Computed values

LiSc2Br6 (C2/c); r2SCAN+rVV10 shifted to the HSE06 gap; 589 nm absorption coefficient due to k-conserving transitions: 24 per μm
ThOI (R-3m); r2SCAN+rVV10 shifted to the HSE06 gap; 589 nm absorption coefficient due to k-conserving transitions: 17 per μm
KFe2Br8 (C2/m); r2SCAN+U+rVV10 shifted to the HSE06 gap; 589 nm absorption coefficient due to k-conserving transitions: 5.5 per μm
CuSeCl (Cmce); r2SCAN+rVV10 shifted to the HSE06 gap; 589 nm absorption coefficient due to k-conserving transitions: 44 per μm
KNa3Cu2P2 (Pm); r2SCAN shifted to the HSE06 gap; 589 nm absorption coefficient due to k-conserving transitions: 11 per μm
AgRhF6 (P21/c); r2SCAN shifted to the HSE06 gap; 589 nm absorption coefficient due to k-conserving transitions: 55 per μm
RaBiPtO6 (P312); r2SCAN shifted to the HSE06 gap; 589 nm absorption coefficient due to k-conserving transitions: 7.6 per μm
Ag3Br5 (P-1); r2SCAN+rVV10 shifted to the HSE06 gap; 589 nm absorption coefficient due to k-conserving transitions: 3.0 per μm
RbTiSe3 (P-1); r2SCAN+rVV10 shifted to the HSE06 gap; 589 nm absorption coefficient due to k-conserving transitions: 11 per μm
RbSc2Br6 (C2/m); r2SCAN+rVV10 shifted to the HSE06 gap; 589 nm absorption coefficient due to k-conserving transitions: 25 per μm
KGdThTe6 (Amm2); r2SCAN+rVV10 shifted to the HSE06 gap; 589 nm absorption coefficient due to k-conserving transitions: 14 per μm
Ba2AgUO6 (C2/m); r2SCAN shifted to the HSE06 gap; 589 nm absorption coefficient due to k-conserving transitions: 18 per μm
C8H6N2S6 (P21/c); r2SCAN+rVV10 shifted to the HSE06 gap; 589 nm absorption coefficient due to k-conserving transitions: 36 per μm
Nb3SBr3Cl4 (P3m1); r2SCAN+rVV10 shifted to the HSE06 gap; 589 nm absorption coefficient due to k-conserving transitions: 5.7 per μm
CdTeAt (C2/m); r2SCAN shifted to the HSE06 gap+SOC; 589 nm absorption coefficient due to k-conserving transitions: 9.6 per μm
CsICl3 (I4/mmm); r2SCAN shifted to the HSE06 gap+SOC; 589 nm absorption coefficient due to k-conserving transitions: 8.6 per μm